crystal  symmetry  case  theory  result
As2Pd6Si  No. 189  (10-10) surface plane  RPBE  RPBE adsorption energy of H -0.06 eV; RPBE adsorption energy of S -0.65 eV; RPBE adsorption energy difference E_ads(H) − E_ads(S) 0.59 eV
NdNi2Sn2  I4/mmm  (103) surface  RPBE  RPBE adsorption energy of H -0.03 eV; RPBE adsorption energy of N 0.28 eV; RPBE adsorption energy difference E_ads(H) − E_ads(N) -0.30 eV
NpTe2  No. 129  (001) surface plane  RPBE  RPBE adsorption energy of H 1.09 eV; RPBE adsorption energy of CO -0.38 eV; RPBE-calculated ΔE_ads(H) − ΔE_ads(CO) 1.47 eV
arsenopyrite-type CoSb2  -  (100) surface plane  RPBE  RPBE adsorption energy of H -0.01 eV; RPBE adsorption energy of CO -1.37 eV; RPBE-calculated ΔE_ads(H) − ΔE_ads(CO) 1.36 eV
RhPtSb  Pnma  (013) surface  RPBE  RPBE adsorption energy of H -0.43 eV; RPBE adsorption energy of CH3 0.70 eV; RPBE-calculated ΔE_ads(H) − ΔE_ads(CH3) -1.12 eV
Ge2Ni2Th  No. 139  (103) surface plane  RPBE  RPBE adsorption energy of H 0.01 eV
half-Heusler MgPtSn  -  (111) surface plane  RPBE  RPBE adsorption energy of H -0.24 eV; RPBE adsorption energy of CO -0.95 eV; RPBE-calculated ΔE_ads(H) − ΔE_ads(CO) 0.71 eV
HfNi2Si2  I4/mmm  (001) surface  RPBE  RPBE adsorption energy of H -0.40 eV; RPBE adsorption energy of CO -1.70 eV; RPBE-calculated ΔE_ads(H) − ΔE_ads(CO) 1.30 eV